DFT results

## C15 Co2Zr, (210) surface plane
r2SCAN results
work function φ: 3.8 eV